Computed values

* hydroxyl-covered monoclinic HfO2(-111) with OH densities of 2.3 nm⁻² (terminal) and 2.3 nm⁻² (bridging), surface Hf atom (bonded to 6 O, and to Cl of the adsorbate; 1.6 Å below the adsorbate-free surface's top heavy atom; one of 2 alike) beside intact adsorbed NbCl5, θ = 0.76 nm⁻²: PBEsol ΔSCF on r²SCAN+rVV10 geometries (remark: its lab check passed, but had no case like this; its calibration, in a metal, may not carry over; a bond of the surface opens; less sure for a transition metal in a compound) Hf 4f7/2 core-level binding energy (CLBE, from the surface's pre-adsorption vacuum level, aligned to one measured peak) 21.13 eV